Computed values

HSE06-D3(BJ)//r2SCAN+rVV10 predicts that the etch step (*Si)2(*SiH)Si(NH2) + HF(g) + HF(g) → (*Si)2(*SiH)SiF + HF(g) + NH3(g) (HF replacing NH2, with a second HF as the proton's relay) on Si(100)-(2×1), with one NH2 and one H on each dimer, and every NH2 on the same side of the row (1.18 nm² cell) (remark: its k-points omit Γ, so the gap may be too wide) has a calculated E_g of the thin slab before reaction, surface states included of 1.96 eV, a vacuum-referenced highest occupied eigenvalue of the slab prior to the step of -4.84 eV, a pre-reaction lowest unoccupied energy level of the slab with respect to vacuum of -2.87 eV, a calculated thin-slab E_gap incl. surface states after reaction and desorption of any volatile product of 1.99 eV, a vacuum-aligned highest occupied level of the product slab, free of gaseous products of -5.05 eV and a lowest unoccupied energy level of the slab relative to vacuum after the reaction step and removal of any gaseous product of -3.07 eV.
HSE06-D3(BJ)//r2SCAN+rVV10 gives the reaction O-GaMe2* + NH2 → O-GaMe(CH2)* + NH3 (hydrogen abstraction by a radical; following O-H* + GaMe3 → O-GaMe2* + CH4; the grafted Ga is bonded to one O and one OH of the surface) on hydroxylated α-cristobalite SiO2(101) (single silanols, 4.9 OH/nm²) (1.63 nm² cell) a calculated thin-slab E_g including surface states prior to reaction of 6.05 eV, a position of the slab's highest filled level on the vacuum scale prior to the reaction step of -7.37 eV, a lowest unoccupied energy level of the starting slab with respect to vacuum of -1.32 eV, a calculated thin-slab E_g at the TS including surface states of 3.17 eV, a calculated E_gap (thin slab, incl. surface states, after reaction, any gas product removed) of 3.86 eV and an E_HOMO (slab, vs. vacuum, after reaction, any gas product removed) of -6.46 eV.
HSE06-D3(BJ)//r2SCAN+rVV10 gives the etch step (*N)SiF3 + HF(g) → *NH + SiF4(g) (HF breaking the last Si-N back bond, with a neighbouring group of the surface as the proton's relay; once the site has reacted with 2 HF; the site also has a dative bond to *NH2) on a-Si3N4 surface model with 4.3 NH2 sites and 4.3 NH sites per nm² (at the Si that starts bonded to F at 1.61, F at 1.61, F at 1.63, N at 1.73 and N at 2.15 Å, whose 1.73 Å bond breaks, 1.16 nm² cell) (remark: one patch of a glass that a learned potential made; one site of one small amorphous model; the surface is metastable, as it has a lower form) a calculated E_g of the thin slab before reaction, surface states included of 4.64 eV, a vacuum-referenced highest occupied eigenvalue of the slab prior to the step of -5.59 eV and a pre-reaction lowest unoccupied energy level of the slab with respect to vacuum of -0.95 eV.